- monoclinic C₁₄H₈CdN₄O₄ in P2₁/c: r2SCAN+rVV10 electron DOS mass m_de 6.2 m_0, conduction-band effective DOS at 300 K 3.9e+20 per cm³, energy separation to the next conduction band 0.00 eV, hole effective mass 4.7 m_0, valence-band density-of-states effective mass 5.6 m_0, effective valence band density of states (300 K) 3.4e+20 per cm³
- orthorhombic SnSrS₂ in Pmn2₁: r2SCAN+rVV10 electron DOS mass m_de 1.1 m_0, conduction-band effective DOS at 300 K 2.9e+19 per cm³, energy separation to the next conduction band 0.01 eV, hole effective mass 0.27 m_0, valence-band density-of-states effective mass 0.72 m_0, effective valence band density of states (300 K) 1.5e+19 per cm³
- FrIO3 in R3m: r2SCAN electron DOS mass m_de 1.3 m_0, conduction-band effective DOS at 300 K 3.5e+19 per cm³, energy separation to the next conduction band 0.00 eV, hole effective mass 1.2 m_0, valence-band density-of-states effective mass 1.1 m_0, effective valence band density of states (300 K) 3.1e+19 per cm³
- trigonal NdCaKCl₆ in P3̄1c: r2SCAN+rVV10 electron DOS mass m_de 8.1 m_0, conduction-band effective DOS at 300 K 5.8e+20 per cm³, energy separation to the next conduction band 0.00 eV, hole effective mass 4.2 m_0, valence-band density-of-states effective mass 8.0 m_0, effective valence band density of states (300 K) 5.7e+20 per cm³